First-principles data

| Crystal | Space group | Case | Method | Calculated band gap [eV] |
|---|---|---|---|---|
| Mn-Fe-Ni compound MnFe₂Ni₃ | P2/m, monoclinic | - | PBEsol | 0.00 |
| InAlAs2 | P3m1 | +3.6% uniaxial strain along [0001] | HSE06@PBE | 0.78 |